Sc3PdZn8 [R3m] was studied in r²SCAN, where its interband ε2 (0.5 eV) equals 70, its interband ε2 (0.75 eV) equals 60, its interband ε2 (1 eV) equals 48, its interband ε2 (1.25 eV) equals 32, its interband ε2 (1.5 eV) equals 25 and its interband ε2 (2 eV) equals 18.

Within r²SCAN, La$_{3}$Ag$_{4}$Sn$_{2}$Ge$_{2}$ [Immm, no. 71] is found to have an interband ε2 (0.5 eV) of 27, an interband ε2 (0.75 eV) of 15, an interband ε2 (1 eV) of 16, an interband ε2 (1.25 eV) of 19, an interband ε2 (1.5 eV) of 23 and an interband ε2 (2 eV) of 19.

BaZnGe [P-6m2, no. 187] was studied in r²SCAN, where its interband ε2 (3 eV) equals 15 and its interband ε2 (5 eV) equals 6.9.

Within r²SCAN+U, quadruple perovskite Cu$_{3}$CdFe$_{4}$O$_{12}$ is found to have an interband ε2 (3 eV) of 7.3 and an interband ε2 (5 eV) of 4.0.

Within r²SCAN, BaCu$_{4}$Ga$_{2}$ [I4/mcm, no. 140] is found to have an interband ε2 (0.5 eV) of 99, an interband ε2 (0.75 eV) of 43, an interband ε2 (1 eV) of 27, an interband ε2 (1.25 eV) of 20, an interband ε2 (1.5 eV) of 14 and an interband ε2 (2 eV) of 9.6.

Within r²SCAN, Mg5TaPt6 [Cmmm] is found to have an interband ε2 (0.5 eV) of 57, an interband ε2 (0.75 eV) of 32, an interband ε2 (1 eV) of 27, an interband ε2 (1.25 eV) of 27, an interband ε2 (1.5 eV) of 24 and an interband ε2 (2 eV) of 24.

La$_{2}$HgC$_{2}$ [C2/c, no. 15] was studied in r²SCAN, where its interband ε2 (0.5 eV) equals 55, its interband ε2 (0.75 eV) equals 37, its interband ε2 (1 eV) equals 28, its interband ε2 (1.25 eV) equals 24, its interband ε2 (1.5 eV) equals 19 and its interband ε2 (2 eV) equals 11.

Within r²SCAN, Ca$_{2}$Pt$_{2}$ZnIn$_{3}$ [Cm, no. 8] is found to have an interband ε2 (0.5 eV) of 47, an interband ε2 (0.75 eV) of 29, an interband ε2 (1 eV) of 27, an interband ε2 (1.25 eV) of 21, an interband ε2 (1.5 eV) of 22 and an interband ε2 (2 eV) of 13.